rhombohedral Rh15Ir(BO3)16 [R-3, No. 148] by B3LYP -> cell volume per atom 9.2 A^3/atom
trigonal Cs3K(TeO3)2 [P-3, No. 147] by HSE06 hybrid DFT -> calculated electronic band gap 4.72 eV
SrCu2O4 [I41/a], (001) surface, slab: large by the study of adsorption in HSE06+D4 (starting from r2SCAN's structures) -> adsorption energy E_ads of OH calculated using HSE06 with the D4 dispersion correction 1.59 eV
Fe2Pt3Al [P2/m] by r2SCAN meta-GGA -> ρ 14.30 g/cm^3, E_hull (compound itself excluded from the hull) 1 meV per atom, E_coh per atom 5.59 eV atom⁻¹, N(E_F) 0.41 per eV per atom